Simulation summary

| compound | symmetry | system | theory | remark | result |
|---|---|---|---|---|---|
| InP | - | diffusion of indium-site silicon via indium vacancies, doubly negative | RPA+ on r²SCAN's orbitals | this method missed its lab check | barrier to long-range migration in 3D 2.96 eV |
| CuRhSiS4 | Imma | (110) surface, ending in half a plane of Cu over 2 S, from the bulk band edges | HSE | - | E_vac − E_VBM 6.1 eV |
| PbLa2At2 | P-3m1, trigonal | - | r²SCAN+rVV10 | - | cell volume per atom 42 A^3/atom |
| alpha-As2Te3 | C2/m | neutral As vacancy, site 4i at 0.12 0 0.44, As-rich | r²SCAN+rVV10 | - | formation energy 1.3 eV |
| SiSeS | Cmmm, orthorhombic | fluorine atom occupying a sulfur lattice site (F_{S}) | r²SCAN+rVV10 with HSE06 band edges | - | number of unpaired electrons in the +1 charge state 0.00; number of unpaired electrons in the 0 charge state 1; number of unpaired electrons in the -1 charge state 0.00 |
| Mn3O13P3 | P2_1/m, monoclinic | (001) slab, terminated by half a plane of O, with O, P, MnO2, OP, 3 O, O, 2 Mn, O, 3 O, OP, MnO2, P, O, 2 O, O, 2 O, Mn, P, P, Mn, 2 O, O, 2 O, O, P, MnO2, OP, 3 O, O, 2 Mn, O, 3 O, OP, MnO2, P, O, 2 O and O beneath | r²SCAN | - | work function φ 8.5 eV |
| CrCu2S4 | P-42m, tetragonal | (001) slab, terminated by 2 S, with Cu2Cr beneath | r²SCAN+rVV10 | - | E_surf 0.2 J m⁻² |
| cubic Sc2O3 | - | hydrogen–vacancy defect pair (H_{i}–V_{O}) | r²SCAN | at or just beyond a band edge in HSE06 | transition level ε(−/2−) measured from the VBM 4.88 eV |
| InAlAs2 | R3m | (01-18) surface, ending in As over InAlAs, from the bulk band edges | HSE | - | E_vac − E_VBM 5.3 eV |
| Zr5MgN6 | C2/m, monoclinic | P as a dilute alloying solute | r²SCAN | it replaces N | solution energy E_sol at solute saturation 2.52 eV; volume change ΔV 12.7 Å³ per solute atom |
| In4Sb3Se | I-42m, tetragonal | (110) slab, In2SbSe-terminated, with In2Sb2 beneath and, on the other side, In2Sb2-terminated, with In2SbSe beneath | r²SCAN+rVV10 | - | average surface energy of the two slab faces 0.51 J m⁻²; average tensile surface stress (τ11 + τ22)/2 0.7 N/m |
| HfCu2Te3 | C2/m, monoclinic | fluorine atom occupying a tellurium lattice site (F_{Te}), Wyckoff position 4i (0.42, 0, 0.64), at the chemical potential limit that most favours the defect | r²SCAN with HSE06 band edges | - | formation energy with the Fermi level at midgap 1.69 eV |
| Y2OS2 | P2_1/c, monoclinic | magnesium atom occupying an yttrium lattice site (Mg_{Y}), Wyck. 4e, frac. coords [0.08, 0.14, 0.32] | r²SCAN with HSE06 band edges | further charges may be stable | emission FWHM at room temperature for electron capture in charge state 0 0.50 eV |
| Y7LaO12 | C2/c, monoclinic | magnesium atom occupying an yttrium lattice site (Mg_{Y}), at (0, 0.5, 0) on the 4b Wyckoff position | HSE | - | transition level ε(+/−) measured from the VBM 0.94 eV; transition level ε(+/−) measured down from the CBM 4.63 eV |
| InMg2CuS4 | I-42m, tetragonal | (110) slab, CuInS2-terminated, with S beneath and, on the other side, S-terminated, with 2 Mg beneath | r²SCAN | - | average surface energy of the two slab faces 0.60 J m⁻²; occupied surface-state energy relative to the VBM 0.11 eV; average tensile surface stress (τ11 + τ22)/2 0.0 N/m |
| V2Ni2O7 | C2/m, monoclinic | (110) slab, O-terminated, with O and Ni beneath, from the bulk band edges | HSE | - | E_vac − E_VBM 8.3 eV |